La3Sn in #221 | r2SCAN (remark: doubtful) | mean Fermi speed 3.406 10⁵ m/s
Hg8S2Se3Te3 in Pm | Stillinger-Weber (force field) (remark: without LO-TO splitting) | highest phonon wavenumber at q = 0 (without LO–TO splitting) 329 cm-1